Computed values

PET-OMAD-S+D3(BJ) (machine-learned potential) run on SrScAgSeTe2 [Cmcm] finished: energy of formation = -1.23 eV/atom